Simulation summary

formula  system  theory  remark  result
α-cristobalite SiO2(101) with 4.9 single silanols per nm²  Ge atom (in C6H20GeHfN3O3; bonded to 3 O, and to O of the surface) of the adsorbed product of the step Ge-O-H* + Hf(NMe2)4 → Ge-O-Hf(NMe2)3* + HNMe2 (earlier: GeCl4 binds at O-H and loses Cl as HCl, then H2O replaces the grafted group's Cl with OH, releasing HCl (three times)), coverage 0.61 per nm²  PBEsol ΔSCF on r2SCAN+rVV10 geometries  not checked against measurements; a 3p hole stands in for the 3d one; the product may have lower forms  core-level Ge 3d5/2 binding-energy shift (relative to Ge bonded to 4 Cl in gaseous GeCl4) -2.11 eV
HfCp2Me2 adsorbed on bare TiN(100)  0.86 intact molecules per nm²  vdW-DF2  the same calculation in r2SCAN+rVV10 missed its lab check  adsorption energy (negative if bound) -0.67 eV